Calculated properties

[r2SCAN+rVV10] free-standing (101) slab of tetragonal (P42/nmc) ZrO2 with 6 cation layers, indexed on a 3.6 × 3.6 × 5.2 Å cell, with 2 H2O taken up on each face, doped with 2 Gd for Zr and 1 O vacancy per 45 Å² cell, dopants in the second cation layer (remark: not checked against measurements; includes a lasting rearrangement of the host): mean change on doping in the bond vectors of cation layer 1 (counted from the face near the dopants) = 0.68 Å, mean change on doping in the bond vectors of cation layer 2 (counted from the face near the dopants) = 0.42 Å, mean change on doping in the bond vectors of cation layer 3 (counted from the face near the dopants) = 0.10 Å, mean change on doping in the bond vectors of cation layer 4 (counted from the face near the dopants) = 0.04 Å, mean change on doping in the bond vectors of cation layer 5 (counted from the face near the dopants) = 0.02 Å, mean change on doping in the bond vectors of cation layer 6 (counted from the face near the dopants) = 0.01 Å
[PBEsol on rescaled r2SCAN geometries] hexagonal titanium (Ti) (space group P63/mmc, hexagonal), isolated [2-1-10] wire in vacuum, 0.47 nm in diameter,, 3 atoms in one repeat length (remark: this method missed its lab check on elements' work functions): work function = 3.69 eV
[PBEsol on HSE06 geometries] ferroelectric orthorhombic hafnia, Sc_Hf-Si_Hf, charge -2, spin 1/2, about C1 symmetry, nucleus: Hf with 7 O at 2.09 to 2.23 Å, 3.32 Å from the atom with the most spin (remark: the electron may be partly the host's own): net spin on the atom (in its Voronoi cell) = 0.006 electrons
[HSE06 ΔSCF on r2SCAN geometries] amorphous In-Zn oxide (In:Zn = 1:1), nearest metal to an H on metal at an O vacancy holding two H (charge +2) (remark: not checked against measurements; a learned potential made the glass; without the cell's charged background, about 0.2 eV higher per unit of positive charge; some sites include a lasting rearrangement of the glass): core-level In 3d binding-energy shift (relative to its element's mean in the defect-free film, mean over 4 sites where that is In) = 0.24 eV, core-level In 3d binding-energy shift (relative to its element's mean in the defect-free film, lowest of 4 sites where that is In) = -0.03 eV, core-level In 3d binding-energy shift (relative to its element's mean in the defect-free film, highest of 4 sites where that is In) = 0.52 eV